Simulation summary

r2SCAN run on PtK2C2 (P-3m1, #164), +2% uniaxial strain parallel to [11-20] finished: total energy per atom referenced to zero strain = 0.853 meV/atom, uniaxial stress σ (positive in tension) = 0.576 GPa
PET-OMat-S (machine-learned potential) run on Ga3Ti2Hf3 (P6_3/mcm, #193), under biaxial strain of +1.6% in the (0001) plane, other dimensions fixed finished: total energy per atom referenced to zero strain = 9.195 meV/atom, mean in-plane normal stress in the tension-positive convention = 4.811 GPa